First-principles data

crystal & space group & system & theory & remark & result \\
\hline
CsTl2NbTe4 & I-42m & - & HSE06 & - & lattice constant a 8.403 Å; lattice constant c 9.373 Å; density 5.746 g/cm³; mean distance to the nearest neighbour 2.966 Å; shortest distance between two atoms 2.605 Å \\
SnO2 & P1 & N substituting for O (site 6 of 8), 12.5% N & HSE06@PBE & doubtful: differences from other cells or methods may come from unequal k-meshes, smearings or other settings & largest spin moment on one atom 0.320 μB \\
Ca5MgTe5S & Cm & - & PBEsol & - & energy of formation -1.6 eV/atom \\
Pt7Ag5 & Pmm2 & neutral Pt-on-Ag antisite (next to 5 Ag and 7 Pt), 36-atom cell, Pt-rich & r2SCAN+SOC & doubtful: it includes the strain energy of another functional's geometry & defect formation energy 0.2 eV \\
BaMgAgGa & R3m & (11-20) surface, 4.7 Å film & r2SCAN & doubtful: it includes the strain energy of another functional's geometry & surface energy 0.7 J/m2 \\
bunsenite (NiO) & - & Au_Ni center, 12.5% Au substitution & HSE06 & not the ground state; doubtful & net spin moment of the cell 11 μB; largest spin moment on one atom 1.747 μB \\
La2YRh4Sb3 & P-4m2 & neutral Rh interstitial, 30-atom cell & HSE03 & - & density of states within about 0.4 eV of the Fermi level 0.559 states/eV per atom \\
PdBiSe & P213 & - & optB88-vdW & - & density of states within about 0.4 eV of the Fermi level 0.421 states/eV per atom \\
RbK2Tl3I6 & C2/m & - & PBEsol & doubtful: it relaxed to a cell whose proportions differ from the given one's by over 8% & volume 43 Å³/atom \\
tetragonal Bi2 O1 Sr4 & I4mm & - & LDA & - & calculated smallest direct gap 0.846 eV \\
tetragonal ordered Mg₀.₂₅Zn₀.₇₅O & I4/mmm & (100) slab, t_film = 10.6 Å & r2SCAN+D4 & - & electron affinity 3.2 eV \\
monoclinic Ca1 Ga1 Ni2 & C2/m & Na_Ca center (20-fold site), site fraction 1/9 & r2SCAN+rVV10 & - & substitution energy 1.1 eV \\
rhombohedral Ti1 W6 & R3̄ & (112̄0) slab, t_film = 11.8 Å & optB88-vdW & - & density of states within about 0.2 eV of the Fermi level 0.747 states/eV per atom \\
orthorhombic Al3 Y3 Zn2 & Cmcm & - & OFR2 & - & density of states within about 0.4 eV of the Fermi level 0.674 states/eV per atom \\
monoclinic Co2 Hf3 Ni4 Si6 & C2/m & Zn_Ni center (site 1 of 2), site fraction 1/12 & PBEsol & - & substitution energy 1.4 eV \\
orthorhombic Au1 B2 Pt1 & F222 & - & LDA & - & volume 14 Å³/atom \\
rhombohedral Bi1 Mg1 O3 & R3 & Be_Mg center (site 1 of 2), site fraction 1/8 & PET-OMat-S (machine-learned potential) & - & substitution energy 1.8 eV \\
trigonal Ba1 Ga2 Pd2 Y1 & P3̄m1 & (112̄0) slab, t_film = 4.5 Å & PBEsol & - & density of states within about 0.2 eV of the Fermi level 0.912 states/eV per atom \\
hexagonal Cu3 Ni2 Pt1 & P6̄m2 & (112̄0) slab, t_film = 5.2 Å & PBEsol & - & work function 4.8 eV \\
cubic ordered V₃Sn₀.₅Ge₀.₅ & Pm3̄ & - & r2SCAN & - & density of states within about 0.4 eV of the Fermi level 1.251 states/eV per atom \\
monoclinic K1 Nb1 O3 & Pm & As_Nb center, site fraction 1/6 & MACE-MPA-0 (machine-learned potential) & - & substitution energy 6.2 eV \\
tetragonal As1 Ca1 N1 Ni1 & P4/nmm & (100) slab, t_film = 3.7 Å & r2SCAN+rVV10 & - & electron affinity 3.2 eV \\
PbCd3Se4 & Pm & As substituting for Se (site 1 of 4), 12.5% As & r2SCAN & - & lattice constant a 7.321 Å; lattice constant b 4.363 Å; lattice constant c 7.717 Å; mean distance from the doped site to its 4 nearest neighbours 2.686 Å; change in volume per atom 0.857 % \\
orthorhombic Al3 Ti1 Zr4 & Fmmm & - & r2SCAN & doubtful: the cell and its end members may not have kept one structure & energy of mixing from Ti5Al3 and Zr5Al3 in the Fmmm structure -36.73 meV/atom \\
Co4Ni2Cu & P3m1 & - & PBEsol & - & energy of formation 0.0 eV/atom \\
monoclinic ordered CdS₀.₆₂₅Te₀.₃₇₅ & Cm & neutral V_S center (site 4 of 5), periodic cell with 32 atoms & HSE06 & - & mean outward shift of the defect site's first shell of neighbours -0.174 Å; largest shift of a host atom 0.775 Å \\
Na2Ga2O2SSe & Pm & Sr substituting for Na (4-fold site), 1 in 8 & PBEsol & - & calculated widest gap near the Fermi level 2.192 eV; calculated gap between filled and empty levels 0.000 eV \\
YCuOSe & P4/nmm & (100) surface, 5.8 Å film & HSE06 & - & electron affinity 2.7 eV \\
SiC & Cm & B substituting for C (site 3 of 7), 14.3% B & r2SCAN & - & lattice constant a 22.62 Å; lattice constant b 3.046 Å; lattice constant c 4.476 Å; mean distance from the doped site to its 4 nearest neighbours 1.774 Å; change in volume per atom 2.321 % \\
trigonal Mo1 Se1 Te3 Zr1 & P3m1 & I_Te center (site 3 of 3), site fraction 1/12 & optB88-vdW & - & density of states within about 0.4 eV of the Fermi level 0.439 states/eV per atom \\
tetragonal Br2 Cl4 K2 Mn1 & I4/mmm & - & PBEsol & - & largest spin moment on one atom 2.820 μB \\
monoclinic K2 O5 Ti2 & C2/m & N_O center (next to 1 Ti), site fraction 1/20 & r2SCAN & - & lattice constant a 11.39 Å; lattice constant b 3.779 Å; lattice constant c 6.657 Å; mean distance from the doped site to its nearest neighbour 1.820 Å; change in volume per atom 0.611 % \\